Simulation summary

Calculations on ordered ZnSe0.5S0.5 [P3m1, #156] (uniaxial strain ∥ [11-20]: +1%) with PBEsol yield an average lateral strain of -0.295 %.
Calculations on delafossite AgNiO2 [R-3m, #166] (uniaxial strain ∥ [11-20]: -0.8%) with PBE yield an average lateral strain of 0.308 %.